When a free-standing (101) slab of polar orthorhombic (Pca21) ZrO₂ with 8 cation layers (polar along c, each face carrying 2 H₂O per 37 Å² cell, with 1 H⁺ fewer on the positive face and 1 more on the negative face) is calculated with one-shot HSE06 on r2SCAN+rVV10 orbitals and geometries (remark: not checked against measurements; sensitive to the arrangement of H), the IP − IP_bare (each from the bulk valence band edge and averaged over both faces) is -0.61 eV.
We ran one-shot HSE06 on r2SCAN+rVV10 orbitals and geometries on a free-standing (010) slab of polar orthorhombic (Pca21) HfO₂ with 6 cation layers (c as the polar axis, uptake of 1 HF per surface in a 26 Å² cell) (remark: not checked against measurements; sensitive to the arrangement of H) and found that its IP − IP_bare (each from the bulk valence band edge and averaged over both faces) is 0.44 eV.